- Cr4Ru8BeSn3 (No. 221): r²SCAN (remark: not the ground state) mean atomic volume 14.2 A^3/atom
- BaMgAu (P-6m2), neutral Au-on-Mg antisite, 24-atom cell, from the pure elements: GGA-PBEsol E_form -0.78 eV
- YCu3O4 (Pm-3n), neutral O interstitial, 32-atom cell, from the pure elements: GGA-PBEsol E_form 1.29 eV
- Ti3CoPd2 (No. 123), (101) surface plane, 10.8 Å thick film: r²SCAN (remark: doubtful) electron work function 3.76 eV